Compound & Space group & Case & Method & Remark & Result \\
\hline
amorphous InGaZnO4 quenched at 3 K/ps & - & Zn atom (bonded to 4 O; 3.35 Å from the defect) at an O vacancy (charge 0; the missing O was bonded to 2 In and 1 Zn; nearest metals In at 1.8 Å, In at 1.9 Å, Zn at 2.0 Å, Ga at 3.0 Å and Zn at 3.4 Å) & LAK on r2SCAN geometries & such values missed their lab check; a learned potential made the glass & electric quadrupole interaction constant C_Q(⁶⁷Zn) 28.3 MHz \\
atomic carbon adsorbed on NiAl(110) exposing both Al and Ni atoms & - & - & rev-vdW-DF2 & - & nearest-neighbour C_ads–Ni_surf distance 1.83 Å; nearest-neighbour C_ads–Al_surf distance 2.04 Å \\
ZrF4 bulk & C2/c & etch reaction ZrF4(s) + H(Me2amd)(g) → ZrF3(Me2amd)(g) + HF(g) (Me2amd = N,N'-dimethylacetamidinate) & ωB97M-V//r2SCAN+rVV10 & only r2SCAN+rVV10 has a lab check's verdict & overall reaction energy per atom removed 2.89 eV \\
the gas-phase protolysis Rh(CH2CHCH2)(CO)2 + N2H4 → Rh(NH2NH)(CO)2 + CH3CHCH2 & - & - & CCSD(T)//ωB97X-D3(BJ) & the same calculation in ωB97M-V missed its lab check on activation energies; its basis overbinds saddles with such heavy atoms, so the barrier is probably too low & ΔH‡ (298 K, singlet path, vs. separated reactants) 73.6 kJ/mol \\
a-SiO2 slab with 4.1 surface OH per nm² & - & reaction O-H* + Ge2H6 → O-GeH2(GeH3)* + H2, supercell area 1.45 nm², p_gas = 10 Pa & transition-state theory on ωB97M-V//r2SCAN+rVV10 & r2SCAN+rVV10 missed its lab check on sticking probabilities; one patch of a glass that a learned potential made; the slab has a lower form & log10(net TOF / s⁻¹) at 150 °C, without competing reactions -15.1; log10(net TOF / s⁻¹) at 250 °C, without competing reactions -12.3; log10(net TOF / s⁻¹) at 350 °C, without competing reactions -10.3; log10(net TOF / s⁻¹) at 450 °C, without competing reactions -8.8 \\
Si(100)-(2×1), with one Cl on each dimer atom & - & MoO2Cl2 adsorbed, 1.18 nm² cell, gas at 10 Pa & transition-state theory on optB88-vdW//r2SCAN+rVV10 & not checked against measurements & log₁₀ of the equilibrium fractional surface coverage of the undissociated molecule at 250 °C, reactions excluded -9.3 \\
an interstitial O2 molecule in amorphous In-Ga oxide (In:Ga = 1:5) & - & at a site beside a void where it rests at charge 0 as a triplet O2 molecule, with O bonded to no metal, and O bonded to no metal & DD-PBE0 & a learned potential made the glass; not checked against measurements, and a related check on crystals missed; one site in one model; includes a lasting rearrangement of the glass & charge-state transition level (0/2−) under the CBM 1.39 eV; charge-state transition level (1−/2−) under the CBM 1.21 eV \\
GaSb & F-43m & Y solute atom at an Ga lattice site, coherent TB on (111),, rotational twin, defect charge q = 0 & r²SCAN & not checked against measurements & segregation energy at the site closest to the fault plane (negative = bound) -0.083 eV; minimum segregation energy among sites near the fault, negative if attractive -0.104 eV; change in fault energy per 1% of sites, estimated for a dilute random solid solution -1.4 mJ/m² \\